DFT results

HSE run on diamond cubic Si in Fd-3m, Au on Si's site, charge 0, spin 1/2, about C1 symmetry, nucleus: Si with 4 Si at 2.35 to 2.36 Å, 7.79 Å from the atom with the most spin (remark: not the lowest state that a search found; the ground state is unsure; the isotropic part lacks core polarization) finished: ²⁹Si isotropic hyperfine coupling constant = -18.5 MHz, silicon-29 dipolar hyperfine coupling constant (A∥ − A_iso)/2 = -4.26 MHz